Computed values

crystal & space group & functional & result \\
\hline
Pb3EuCl8 & No. 166 & r²SCAN+rVV10 & total magnetic moment per atom 0.6 μB per atom \\
V2(PO4)3 & No. 2 & r²SCAN+U shifted to the HSE06 gap & calculated offset of the absorption onset above the band gap 0.02 eV; direct optical absorption onset E_onset at 10 μm⁻¹ 2.39 eV; α_direct at λ = 589 nm 3.9 per μm; ideal solar cell efficiency for a 0.5 μm thick absorber with direct absorption only 19.9 % \\